MnFeAl (I4mm) was studied in r2SCAN meta-GGA (remark: doubtful), where its density of states within about 0.2 eV of the Fermi level equals 0.853 states/eV per atom, its mean Fermi velocity equals 2.199 10⁵ m/s, its spin polarisation near the Fermi level equals 10.07 % and its largest spin moment on one atom equals 2.431 μB.
Sc₄GaAlN₂ (P6̄m2) was studied in HSE06 hybrid DFT, where its density of states within about 0.2 eV of the Fermi level equals 0.429 states/eV per atom.
Within HSE06 hybrid DFT, the (010) face of LaZn₂GaGe (Imm2) (6.4 Å film) (remark: doubtful) is found to have a density of states within about 0.2 eV of the Fermi level of 0.450 states/eV per atom.
The (110) face of Nb₂IrPd (P4/mmm) (4.0 Å film) was studied in r2SCAN+rVV10 (remark: doubtful), where its density of states within about 0.2 eV of the Fermi level equals 1.157 states/eV per atom.
Ag8Sb (I4/mmm) was studied in DFT (PBEsol), where its density of states within about 0.2 eV of the Fermi level equals 0.277 states/eV per atom, its shear modulus (Hill average) equals 26.48 GPa, its Young's modulus (Hill average) equals 73.53 GPa, its elastic constant C11 equals 160.6 GPa, its elastic constant C12 equals 71.06 GPa and its elastic constant C13 equals 98.37 GPa.
Within AM05, Cs₂RbNbOF₅ (I4mm) (remark: doubtful: the average over energy may be far from the value at the Fermi level itself, and can even change the other way) is found to have a density of states within about 0.2 eV of the Fermi level of 0.548 states/eV per atom.
Within r2SCAN meta-GGA, the (10-10) surface of Pd3Ni3Ge2Si (P-62m) (16.1 Å film) is found to have a density of states within about 0.2 eV of the Fermi level of 0.332 states/eV per atom.
Within r2SCAN meta-GGA, TiNb (P4/nmm) is found to have a density of states within about 0.2 eV of the Fermi level of 1.564 states/eV per atom and a mean Fermi velocity of 3.446 10⁵ m/s.
Within DFT (PBEsol), the (001) face of TiNb₂ (Cmcm) (7.1 Å film) is found to have a density of states within about 0.2 eV of the Fermi level of 1.287 states/eV per atom.
A (311) slab of IrSn₂ (about 8 Å thick, with Ga for the outermost Sn) was studied in DFT (PBEsol), where its density of states within about 0.2 eV of the Fermi level equals 0.592 states/eV per atom.
The (100) face of Ta₅Mo₄ (I4/mmm) (19.3 Å film) was studied in MS0, where its density of states within about 0.2 eV of the Fermi level equals 0.762 states/eV per atom.
A (11-20) film of LaYCu2Si2 (about 8 Å thick (on the ordered crystal's own axes), with Au for the outermost Cu) was studied in vdW-DF3-opt1, where its density of states within about 0.2 eV of the Fermi level equals 0.544 states/eV per atom.
Within DFT-LDA, the (100) surface of Nb3MoRu2 (Cmmm) (8.9 Å film) is found to have a density of states within about 0.2 eV of the Fermi level of 0.926 states/eV per atom.
A (11-20) film of Sc2AsSe (about 10 Å thick ({110} on the underlying cubic axes), with Bi for the outermost Sc) was studied in DFT-LDA, where its density of states within about 0.2 eV of the Fermi level equals 0.321 states/eV per atom.
Within DFT (PBEsol), the (101̄0) face of D019 WIr₃ (14.3 Å film) (remark: doubtful) is found to have a density of states within about 0.2 eV of the Fermi level of 0.719 states/eV per atom.
Within BEEF-vdW, the (110) face of Ca₂ScPd₃ (P4/mmm) (9.5 Å film) is found to have a density of states within about 0.2 eV of the Fermi level of 0.462 states/eV per atom.
Within r2SCAN+SOC, the (110) face of VRh₂Ga (P4/mmm) (7.9 Å film) is found to have a density of states within about 0.2 eV of the Fermi level of 0.784 states/eV per atom.
Within r2SCAN-L, the (001) face of Ti₂Au (I4/mmm) (5.6 Å film) is found to have a density of states within about 0.2 eV of the Fermi level of 2.545 states/eV per atom.
The (110) face of CaLa₅ (P4/mmm) (10.3 Å film) was studied in HSEsol, where its density of states within about 0.2 eV of the Fermi level equals 1.277 states/eV per atom.
The (100) face of ThAu₂Si₂ (I4/mmm) (6.5 Å film) was studied in HSE06 hybrid DFT, where its density of states within about 0.2 eV of the Fermi level equals 0.397 states/eV per atom.
The (101) surface of CsRu2As2 (I4/mmm) (15.5 Å film) was studied in r2SCAN meta-GGA, where its density of states within about 0.2 eV of the Fermi level equals 0.653 states/eV per atom.
A (110) slab of Ru₂Co₂NiSi₁₀ (about 9 Å thick (on the ordered crystal's own axes), with V for the outermost Co) was studied in r2SCAN meta-GGA, where its density of states within about 0.2 eV of the Fermi level equals 0.363 states/eV per atom, its spin polarisation near the Fermi level equals 0.29 % and its largest spin moment on one atom equals 1.881 μB.
The (001) face of Pt₄NiCu₄ (I4/mmm) (3.7 Å film) was studied in HSE06 hybrid DFT, where its density of states within about 0.2 eV of the Fermi level equals 0.438 states/eV per atom, its spin polarisation near the Fermi level equals -3.93 % and its largest spin moment on one atom equals 0.989 μB.
Within vdW-DF3-opt1, the (110) face of Hf₃ZnO (Cmcm) (6.4 Å film) is found to have a density of states within about 0.2 eV of the Fermi level of 1.025 states/eV per atom.
Within r2SCAN+D3(BJ)-ATM, the (110) surface of Ti8C3N2 (C2/m) (15.4 Å film) is found to have a density of states within about 0.2 eV of the Fermi level of 0.660 states/eV per atom.
Within r2SCAN meta-GGA, Ge3C2 (Imm2) is found to have a density of states within about 0.2 eV of the Fermi level of 0.050 states/eV per atom.
VW8 (I4/mmm) was studied in r2SCAN+rVV10, where its density of states within about 0.2 eV of the Fermi level equals 0.380 states/eV per atom.
The (101) face of body-centered tetragonal Sn (I4/mmm) (12.8 Å film) was studied in r2SCAN+SOC, where its density of states within about 0.2 eV of the Fermi level equals 0.564 states/eV per atom.
Within HSE06 hybrid DFT, the (101̄0) face of HfNi₃Zn₂ (P3̄m1) (7.2 Å film) is found to have a density of states within about 0.2 eV of the Fermi level of 0.428 states/eV per atom.
The (110) face of MgAgCuIn (F4̄3m) (9.2 Å film) was studied in HSE06 hybrid DFT (remark: doubtful), where its density of states within about 0.2 eV of the Fermi level equals 0.285 states/eV per atom.
The (010) face of Rh₆CuAl₅ (Cmmm) (6.3 Å film) was studied in r2SCAN+D3(BJ)-ATM, where its density of states within about 0.2 eV of the Fermi level equals 0.543 states/eV per atom.
A (100) slab of TaV₅C₄ (about 12 Å thick (on the ordered crystal's own axes), with W for the outermost V) was studied in MS0, where its density of states within about 0.2 eV of the Fermi level equals 0.603 states/eV per atom.